DFT results

Ba3SiS5 (#140)
functional: r2SCAN+rVV10 and r2SCAN
mean longitudinal polar phonon: 28 meV

SrAg2TeSe (#156)
functional: r2SCAN+rVV10 and r2SCAN
mean longitudinal polar phonon: 19 meV

YWN3 (Pmc21)
functional: r2SCAN
mean longitudinal polar phonon: 72 meV

SrBiO(AsO4) (#2)
functional: r2SCAN
mean longitudinal polar phonon: 50 meV

YAuO2 (#166)
functional: r2SCAN
mean longitudinal polar phonon: 50 meV

antiperovskite Sr3SbN (Pm-3m)
functional: r2SCAN+rVV10 and r2SCAN
mean longitudinal polar phonon: 33 meV

Ba2ZnS3 (#62)
functional: r2SCAN+rVV10 and r2SCAN
mean longitudinal polar phonon: 33 meV

Ca4Ta2O9 (P-3c1)
functional: r2SCAN
mean longitudinal polar phonon: 72 meV

Sr2InSbO6 (P21/c)
functional: r2SCAN
mean longitudinal polar phonon: 59 meV

Se2F (#1)
functional: r2SCAN+rVV10 and r2SCAN
mean longitudinal polar phonon: 21 meV

Ba2CaTe3 (#164)
functional: r2SCAN+rVV10 and r2SCAN
mean longitudinal polar phonon: 20 meV

Pb2Bi2Se5 (P-3m1)
functional: r2SCAN+rVV10 and r2SCAN
mean longitudinal polar phonon: 18 meV

YInTe3 (#40)
functional: r2SCAN+rVV10 and r2SCAN
mean longitudinal polar phonon: 21 meV

rubidium chromate (#62)
functional: r2SCAN
mean longitudinal polar phonon: 27 meV

Ti3O3N2 (#8)
functional: r2SCAN
mean longitudinal polar phonon: 90 meV

AgCu2PS4 (#121)
functional: r2SCAN
mean longitudinal polar phonon: 34 meV

titanium trisulfide (#11)
functional: r2SCAN+rVV10 and r2SCAN
mean longitudinal polar phonon: 41 meV

Tb4N2Se3 (C2/m)
functional: r2SCAN
mean longitudinal polar phonon: 37 meV

ordered BeGe0.5Si0.5N2 (#82)
functional: r2SCAN
mean longitudinal polar phonon: 116 meV

vacancy-ordered double perovskite Cs2PtBr6 (Fm-3m)
functional: r2SCAN+rVV10 and r2SCAN
mean longitudinal polar phonon: 11 meV

barium oxide (#194)
functional: r2SCAN
mean longitudinal polar phonon: 49 meV

Y2HfO5 (#15)
functional: r2SCAN
mean longitudinal polar phonon: 70 meV

Ca2Mg2CuP3 (#194)
functional: r2SCAN
mean longitudinal polar phonon: 39 meV

CaLaCuSe3 (#63)
functional: r2SCAN+rVV10 and r2SCAN
mean longitudinal polar phonon: 26 meV